First-principles data

Q: What does PBEsol give for the band of the antisymmetric C-H stretch of CH3 bonded to N (the higher in wavenumber of 2 such; 3 modes per cell) at the reacting site after the step O-H* + HfCp(NMe2)3 → O-Hf(C5H5)(NMe2)2* + HNMe2 on hydroxylated α-cristobalite SiO$_{2}$(101) (single silanols, 4.9 OH/nm²) (1.6 nm² per periodic cell) (remark: such values missed their lab check in r2SCAN+rVV10; the product may have lower forms)?
A: The mean harmonic wavenumber weighted by IR intensity is 3026 1/cm.

Q: What does rev-vdW-DF2 give for the band of the bend of GeH bonded to Ge and two Si (2 modes per cell) at the reacting site after the step SiH2Cl2(g) → SiHCl2* + H* (at the two atoms of one dimer (bare Ge and bare Ge)) on (2×1) reconstruction of clean Si(001) (2.4 nm² per periodic cell) (remark: the product may have lower forms)?
A: The mean harmonic wavenumber weighted by IR intensity is 533 1/cm.